DFT-r2SCAN predicts that a substitutional lithium impurity at the palladium site (Li(Pd)) in C15 Laves phase Pd2Ba (1 in every 16 substituted) (remark: doubtful) has a density of states within about 0.4 eV of the Fermi level of 0.296 states/eV per atom.
r2SCAN+D3(BJ) gives the (11-20) surface of InGaAs2 in P3m1 (6.3 Å film) (remark: doubtful: it includes the strain energy of another functional's geometry) a surface energy of 0.7 J/m².
SCAN predicts that AlIn2PAs2 in Imm2 has a mean electron effective mass of 0.07 electron masses.
revPBE gives Al3GaSb2As2 in Amm2 (remark: doubtful: it includes the strain energy of another functional's geometry) a formation energy of -0.3 eV per atom.